Calculated properties

According to DFT-PBEsol, monoclinic InAl4Cu3Ni2 (Cm, monoclinic) has an average DOS within approximately ±0.4 eV of the Fermi level of 0.299 states/eV per atom and a mixing energy relative to Ni2Cu3Al5 and Ni2Cu3In5 in the Cm structure of 47.53 meV per atom.
At the mBEEF level, MnAl12 (Im-3) shows an average DOS within approximately ±0.4 eV of the Fermi level of 0.266 states/eV per atom.
According to DFT-PBEsol, tetragonal TaSr2O4 (I4/mmm, tetragonal) has a min. optical phonon freq. at Γ (imag. as negative) of 89.51 1/cm.
According to DFT-PBEsol, the (110) surface plane of cubic RuCs2Cl6 (Fm-3m, cubic) (d_slab = 10.7 Å) has a maximum atom-resolved spin moment of 1.344 μ_B.